Simulation summary

CdCl2 (R-3m), +1.5% shear strain between [1-100] and [0001]
functional: rev-vdW-DF2
remark: without LO-TO splitting
top optical phonon: 224 cm⁻¹

titanium monosilicide (Cmmm), +2.25% biaxial strain in (001), no Poisson relaxation
functional: DFT-r2SCAN
lowest optical phonon at the zone centre (negative if imaginary): 127.9 cm⁻¹